Simulation summary

gas-phase NH<sub>3</sub> activation by Pt(CH<sub>3</sub>)<sub>2</sub>(CO)<sub>2</sub> through oxidative addition to yield PtH(CH<sub>3</sub>)<sub>2</sub>(NH<sub>2</sub>)(CO)<sub>2</sub> by PBE0-D3(BJ)//ωB97X-D3(BJ) (remark: the same calculation in ωB97M-V missed its lab check on transition metals' reaction enthalpies) → ΔH of reaction at 298 K 161.8 kJ/mol
β-Si<sub>3</sub>N<sub>4</sub>(0001) surface with 6.0 OH/nm² and 6.0 NH/nm², recoil ejection of OH from the surface, kick along the outward normal to the group OH as a whole, which has 1 O-Si bond to the surface and whose O is outermost, 1.50 nm² cell at 0 K, one trajectory after a recoil of 7.048 eV by r²SCAN molecular dynamics → z(6.14 fs) − z(0) for OH 0.53 Å, z(12.84 fs) − z(0) for OH 1.00 Å, z(22.07 fs) − z(0) for OH 1.52 Å, z(35.57 fs) − z(0) for OH 2.05 Å, z(52.07 fs) − z(0) for OH 2.54 Å
scission of the Si-N bond of Si(NH<sub>2</sub>)<sub>2</sub>(OH)-N(SiH<sub>3</sub>)<sub>2</sub> (a Si3N4 model cluster) by OH⁻ in aqueous solution, 3 added explicit waters, c(etchant) = 1 mol/L, along the associative path by LC-ωPBE-D3(BJ)/SMD//B3LYP-D4 (remark: this method missed its lab check; the change with temperature is unreliable; ωB97M-V's Si-N barriers are far below those from measured etch rates) → log10 of the Eyring rate constant per bond (s⁻¹) at 80 °C and 1 M etchant 2.7
reaction Ti(C6H6)2(g) + 3 SiH3Cl(g) → TiSi2(s) + 2 C6H6(g) + SiHCl3(g) + 4 H2(g) by r²SCAN+rVV10//rev-vdW-DF2 (remark: this method missed its lab check, putting depositions too far uphill) → ΔE<sub>el</sub> for the reaction -1.98 eV, free energy of reaction, ΔG<sub>r</sub>, at 200 °C and a partial pressure of 1 bar for each gas -3.54 eV, free energy of reaction, ΔG<sub>r</sub>, at 300 °C and a partial pressure of 1 bar for each gas -3.84 eV, free energy of reaction, ΔG<sub>r</sub>, at 400 °C and a partial pressure of 1 bar for each gas -4.15 eV
the reaction MoI4* + Si* → MoI3* + SiI* on Si-terminated hexagonal MoSi2(10-11) by RPBE//rev-vdW-DF2 (remark: this method puts whole depositions too far uphill; the surface itself rearranges) → reaction energy relative to isolated adsorbed species, without coadsorbate interactions -0.46 eV
NH<sub>3</sub> adsorbate on the Al/Ir-terminated IrAl(110) facet by optB88-vdW//rev-vdW-DF2 (remark: the same calculation in rev-vdW-DF2 missed its lab check on binding energies) → Gibbs free energy change on adsorption (harmonic) at 200 °C and 10 Pa 0.26 eV, Gibbs free energy change on adsorption (harmonic) at 300 °C and 10 Pa 0.48 eV, Gibbs free energy change on adsorption (harmonic) at 400 °C and 10 Pa 0.69 eV
amorphous SiO<sub>2</sub> with 4.1 OH/nm², hexafluoroacetylacetone (enol) adsorbed, 1.45 nm² supercell, gas pressure 10 Pa by transition-state theory on rev-vdW-DF2//r²SCAN+rVV10 (remark: not checked against measurements; one patch of a glass that a learned potential made; the slab has a lower form) → log10 of the equilibrium site occupancy (fraction of sites) by the intact molecule at 250 °C, neglecting reactions -7.5
the aqueous oxidation of the Si-H bond of Si(SiH3)F2-H (a cluster model of silicon) by H2O2, 3 further explicit waters, etchant at 1 mol/L, multistep oxidation by ωB97M-V/C-PCM//B3LYP-D4 (remark: this method missed its lab check) → reactant-complex free energy at 25 °C, referenced to the free reactants 23.6 kJ/mol, Gibbs free energy difference ΔG at 25 °C of transition state 1 (Si-O formation accompanied by H transfer) with respect to the sum of the isolated reactants 39.4 kJ/mol, G<sub>rel</sub> of the intermediate (adduct, 25 °C, separated reactants as reference) 40.5 kJ/mol, ΔG of the product complex vs. separated reactants (25 °C) -437.4 kJ/mol
cation-terminated In<sub>0.5</sub>Ga<sub>0.5</sub>As(001)/Al<sub>2</sub>O<sub>3</sub> heterostructure, O atom (bonded to 4 Al at 1.86 to 2.05 Å; 5.2 Å from the defect's centre; 5.2 Å into the amorphous Al2O3 from the interface) at an O vacancy (charge +2; 5.8 Å into the amorphous Al2O3 from the interface) in a stack by HSE06 ΔSCF (remark: atoms' shifts narrowly missed their lab check; one small model of the interface; the alloy is an ordered stand-in; atoms move off their sites) → E<sub>B</sub> − ⟨E<sub>B</sub>⟩ for O 1s (average taken inside the amorphous Al<sub>2</sub>O<sub>3</sub> without the defect) 1.59 eV
the reaction CH3CHNHCH3* → CH3CNHCH3* + H* on Ni/Si-terminated NiSi(111) by optB88-vdW//rev-vdW-DF2 (remark: not checked against measurements) → reaction energy relative to isolated adsorbed species, without coadsorbate interactions -0.10 eV
Br loss from CH<sub>3</sub>Br* to give CH<sub>3</sub>* and Br* on the Si-terminated (210) facet of TiSi (axis convention b < c < a) by RPBE//rev-vdW-DF2 → activation energy from the adsorbed reactant 0.96 eV, apparent activation energy relative to the gas-phase reactant 0.74 eV
perovskite phase of NaTaO<sub>3</sub>, (001) film at -3% biaxial strain, space group Pna21, pseudocubic axes a ≤ b by PBEsol on r²SCAN+rVV10 geometries (remark: this method missed its lab check) → clamped-ion permittivity ε<sub>∞</sub>,a 5.22, clamped-ion permittivity along the b axis 5.22, ε<sub>∞</sub> (E ∥ c) 5.17